Calculated properties

hybrid DFT (HSE06) gives Si-site Se complexed with H in the vicinity of the Si(001)–SiO2 interface (distance from interface 1 into the Si: 3.7 Å) (remark: one site in one model; one charge is only metastable; this method missed its lab check) a Fermi energy relative to the Si VBM at which charge states +1 and 0 are equally stable of 1.19 eV and a Fermi energy relative to the Si VBM at which charge states 0 and -1 are equally stable of 1.34 eV.

hybrid DFT (HSE06) gives a vacant O site with S introduced at the defect near the boundary between HfO2 and (001)-oriented Si (0.3 Å inside the amorphous HfO2 layer from interface 1, the top (001) Si face) (remark: one site in one model; a metastable level; includes a wider rearrangement of the stack; this method missed its lab check) a Fermi energy relative to the Si VBM at which charge states +2 and +1 are equally stable of 1.12 eV.

TASK predicts that near-interface H interstitial in HfSiO4/Si(001) (in a-HfSiO4 at a distance of 0.2 Å from interface 1, where the upper Si(001) surface meets HfSiO4, attached to 1 Si when q = +1 and 1 Si when q = -1) (remark: one site in one model; a metastable level in HSE06; its rebonding leaves an atom further out short of a bond; its depth differs with its charge; the same calculation in HSE06 missed its lab check) has a Fermi energy relative to the Si VBM at which charge states 0 and -1 are equally stable of 0.36 eV.

HISS gives a regular Si-Si bond with added H and Cl near the interface of Si4O5N2 on Si(001) (distance from interface 1 into the Si: 1.0 Å) (remark: one site in one model; one charge is only metastable; its rebonding leaves an atom further out short of a bond; the defect moves or rebonds away from this site; the same calculation in HSE06 missed its lab check) a Fermi energy relative to the Si VBM at which charge states -1 and -2 are equally stable of 2.01 eV.

DFT (r2SCAN) predicts that a vacant N site with H introduced at the defect near the boundary between Si3N4 and (001)-oriented Si (0.3 Å deep in a-Si3N4, measured from interface 1) (remark: one site in one model; a metastable level in HSE06; the defect moves or rebonds away from this site; includes a wider rearrangement of the stack; its depth differs with its charge; the same calculation in HSE06 missed its lab check) has a Fermi energy relative to the Si VBM at which charge states +1 and 0 are equally stable of 0.44 eV.